Simulation summary

The (11-20) surface of Cs2AgAuTe2 in P-6m2 (4.7 Å film) was studied in DFT (r2SCAN), where its electron affinity (EA) equals 1.6 eV. Within DFT-PBEsol, a free-standing 2D crystal of W2SnS4Se2 (remark: doubtful) is found to have an electron affinity (EA) of 5.1 eV. Within DFT (r2SCAN), a (110)-oriented tetragonal Ga2SiS surface in I-42d, No. 122 (9.8-Å-thick slab) is found to have an electron affinity (EA) of 4.2 eV. Within DFT (r2SCAN), a (110)-oriented monoclinic Tl2ReCl2Br4 surface in C2/m, No. 12 (5.7-Å-thick slab) (remark: not the ground state) is found to have an electron affinity (EA) of 4.6 eV. a (010)-oriented triclinic BaSn2Te3 surface in P-1, No. 2 (20.9-Å-thick slab) was studied in DFT (r2SCAN), where its electron affinity (EA) equals 4.7 eV. a (010)-oriented monoclinic Cd2HgSe2Te surface in Cm, No. 8 (11.0-Å-thick slab) was studied in DFT-PBEsol, where its electron affinity (EA) equals 4.5 eV. a (11-20)-oriented rhombohedral BeCd3S2Te2 surface in R3m, No. 160 (4.2-Å-thick slab) was studied in hybrid DFT (HSE06), where its electron affinity (EA) equals 3.2 eV. a (100)-oriented monoclinic B5P2AsSb2 surface in C2, No. 5 (11.5-Å-thick slab) was studied in hybrid DFT (HSE06), where its electron affinity (EA) equals 4.3 eV.